Computed values

r2SCAN meta-GGA run on W23TcN48 (space group #21) finished: calculated bandgap energy = 0.00 eV
HSE06 hybrid DFT run on Lu15ScZr16O56 (space group #5) finished: calculated electronic band gap E_g with SOC included = 5.82 eV
r2SCAN meta-GGA run on Mn6Co5Ge (space group #156) finished: net magnetic moment μ = 1.59 μB per atom
r2SCAN meta-GGA run on BaAg5(30-31) surface (space group #191) finished: surface energy = 0.73 J m⁻²